DFT results

According to PBE0, RbKAl$_2$F$_8$ [No. 65] has a calculated bandgap energy of 10.14 eV.
According to GGA-PBE, the (100) surface of Si$_3$C$_2$Ge [No. 44] (8.1 Å film) has a valence band maximum below the vacuum level of 5.14 eV.
According to GGA-PBEsol, N$_\text{O}$ (6-fold site) in Ba$_3$SrNb$_2$O$_9$ [No. 164] (1 in 18) has a substitution energy of 5.11 eV.
At the GGA-PBE level, YLuAsBi [R3m] shows a formation energy from the elements of -1.14 eV atom⁻¹.